Computed values

* Mg3Zn2S3Se2 (space group R3m), -2.25% uniaxial strain along [1-100]: r2SCAN (remark: without LO-TO splitting) highest Γ-point phonon frequency 393 cm⁻¹
* ordered Ga<sub>0.75</sub>Al<sub>0.25</sub>P<sub>0.25</sub>As<sub>0.75</sub> (space group #25): MACE-MPA-0 (machine-learned potential) (remark: without LO-TO splitting) highest Γ-point phonon frequency 392 cm⁻¹
* Zn<sub>2</sub>CuNiAu<sub>2</sub>Ti<sub>2</sub> (space group #115): PET-OMat-S (machine-learned potential) (remark: without LO-TO splitting) highest Γ-point phonon frequency 243 cm⁻¹
* ordered GaAs<sub>0.625</sub>Sb<sub>0.375</sub> (space group #160): r2SCAN (remark: without LO-TO splitting) highest Γ-point phonon frequency 265 cm⁻¹
* ordered AlTe<sub>0.5</sub>Se<sub>0.25</sub>S<sub>0.25</sub> (space group #160): HSE06+D3 (remark: without LO-TO splitting) highest Γ-point phonon frequency 457 cm⁻¹
* Ru<sub>2</sub>O<sub>5</sub> (space group #12): PET-OMat-S (machine-learned potential) (remark: without LO-TO splitting) highest Γ-point phonon frequency 766 cm⁻¹
* Sn<sub>3</sub>Rh<sub>3</sub>Zr<sub>3</sub>Li<sub>2</sub>Na (space group #44): r2SCAN (remark: without LO-TO splitting) highest Γ-point phonon frequency 391 cm⁻¹
* NiIr2 (space group P-3m1): PBEsol (remark: without LO-TO splitting) highest Γ-point phonon frequency 267 cm⁻¹